Calculated properties

r2SCAN meta-GGA gives HfIn [P2/m, monoclinic] a mean Bader charge on hafnium atoms of 0.73 e and a mean Bader charge on indium atoms of -0.73 e.
r²SCAN+rVV10 predicts that Rb6ScS4 [P6_3mc, hexagonal] has a mean Bader charge on rubidium atoms of 0.72 e, a mean Bader charge on scandium atoms of 1.76 e and a mean Bader charge on sulfur atoms of -1.47 e.
r2SCAN meta-GGA predicts that Ba2Sr3Au2 [C2/m, monoclinic] has a mean Bader charge on barium atoms of 0.75 e, a mean Bader charge on strontium atoms of 0.84 e and a mean Bader charge on gold atoms of -2.01 e.
r2SCAN meta-GGA predicts that Sr2BN2Br [R-3m, rhombohedral] has a mean Bader charge on strontium atoms of 1.57 e, a mean Bader charge on boron atoms of 2.11 e, a mean Bader charge on nitrogen atoms of -2.21 e and a mean Bader charge on bromine atoms of -0.83 e.
r2SCAN meta-GGA predicts that BiMnPa2O8 [I-4, tetragonal] has a mean Bader charge on bismuth atoms of 2.06 e, a mean Bader charge on manganese atoms of 1.79 e, a mean Bader charge on protactinium atoms of 3.01 e and a mean Bader charge on oxygen atoms of -1.23 e.
r2SCAN meta-GGA predicts that DyAgZrS4 [Imma, orthorhombic] has a mean Bader charge on silver atoms of 0.51 e, a mean Bader charge on dysprosium atoms of 1.96 e, a mean Bader charge on zirconium atoms of 2.21 e and a mean Bader charge on sulfur atoms of -1.17 e.
r2SCAN meta-GGA gives Y5Sc3S8 [R-3m] a mean Bader charge on yttrium atoms of 1.73 e, a mean Bader charge on scandium atoms of 1.62 e and a mean Bader charge on sulfur atoms of -1.69 e.
r²SCAN+U predicts that Fe2TiO4 [C2/c] has a mean Bader charge on iron atoms of 1.46 e, a mean Bader charge on titanium atoms of 2.36 e and a mean Bader charge on oxygen atoms of -1.32 e.
r2SCAN meta-GGA gives MnIr5Ga4 [P4/mmm, tetragonal] a mean Bader charge on manganese atoms of 0.97 e, a mean Bader charge on iridium atoms of -0.90 e and a mean Bader charge on gallium atoms of 0.89 e.
r2SCAN meta-GGA gives Ca2Ni2Zn3 [C2/m] a mean Bader charge on calcium atoms of 1.32 e, a mean Bader charge on nickel atoms of -0.81 e and a mean Bader charge on zinc atoms of -0.34 e.
r²SCAN+rVV10 gives Ca2Sc2Bi2As [I4/mmm, tetragonal] a mean Bader charge on calcium atoms of 1.41 e, a mean Bader charge on scandium atoms of 1.51 e, a mean Bader charge on bismuth atoms of -1.89 e and a mean Bader charge on arsenic atoms of -2.06 e.
r2SCAN meta-GGA predicts that Ca5(AsO4)3(O2) [P6_3/m, hexagonal] has a mean Bader charge on calcium atoms of 1.66 e, a mean Bader charge on arsenic atoms of 2.80 e and a mean Bader charge on oxygen atoms of -1.19 e.
r2SCAN meta-GGA predicts that ThTaN3 [Pm-3m] has a mean Bader charge on thorium atoms of 2.51 e, a mean Bader charge on tantalum atoms of 2.71 e and a mean Bader charge on nitrogen atoms of -1.74 e.
r²SCAN+rVV10 predicts that SrSn3I8 [R-3m, rhombohedral] has a mean Bader charge on strontium atoms of 1.52 e, a mean Bader charge on tin atoms of 0.97 e and a mean Bader charge on iodine atoms of -0.55 e.
r2SCAN meta-GGA gives Nb12VAl3 [Pmmm] a mean Bader charge on niobium atoms of 0.07 e, a mean Bader charge on vanadium atoms of 0.10 e and a mean Bader charge on aluminum atoms of -0.30 e.
r2SCAN meta-GGA predicts that KTi2H2F11 [P-1, triclinic] has a mean Bader charge on potassium atoms of 0.93 e, a mean Bader charge on titanium atoms of 2.54 e, a mean Bader charge on hydrogen atoms of 0.75 e and a mean Bader charge on fluorine atoms of -0.68 e.
r²SCAN+rVV10 gives PbGe3Se4 [Pm, monoclinic] a mean Bader charge on lead atoms of 0.91 e, a mean Bader charge on germanium atoms of 0.67 e and a mean Bader charge on selenium atoms of -0.73 e.
r²SCAN+rVV10 gives CsKBaCdBi2 [Pmc2_1, orthorhombic] a mean Bader charge on cesium atoms of 0.61 e, a mean Bader charge on potassium atoms of 0.74 e, a mean Bader charge on barium atoms of 1.26 e, a mean Bader charge on cadmium atoms of 0.06 e and a mean Bader charge on bismuth atoms of -1.34 e.
r2SCAN meta-GGA predicts that PuReB4 [Pbam, orthorhombic] has a mean Bader charge on plutonium atoms of 1.51 e, a mean Bader charge on rhenium atoms of 0.38 e and a mean Bader charge on boron atoms of -0.47 e.
r2SCAN meta-GGA predicts that FeSbTe [P2_1/c, monoclinic] has a mean Bader charge on iron atoms of 0.19 e, a mean Bader charge on antimony atoms of 0.11 e and a mean Bader charge on tellurium atoms of -0.30 e.
r2SCAN meta-GGA predicts that Li3ErSb2 [P-3m1, trigonal] has a mean Bader charge on lithium atoms of 0.86 e, a mean Bader charge on erbium atoms of 1.68 e and a mean Bader charge on antimony atoms of -2.13 e.
r2SCAN meta-GGA gives Ba3InGaSi2 [Imm2, orthorhombic] a mean Bader charge on barium atoms of 1.18 e, a mean Bader charge on indium atoms of -0.41 e, a mean Bader charge on gallium atoms of -0.51 e and a mean Bader charge on silicon atoms of -1.32 e.
r2SCAN meta-GGA gives Ni3Zn22 [C2/m, monoclinic] a mean Bader charge on nickel atoms of -0.45 e and a mean Bader charge on zinc atoms of 0.06 e.
r2SCAN meta-GGA predicts that SrMg2Zn [P4/nmm, tetragonal] has a mean Bader charge on strontium atoms of 1.25 e, a mean Bader charge on magnesium atoms of 0.57 e and a mean Bader charge on zinc atoms of -2.39 e.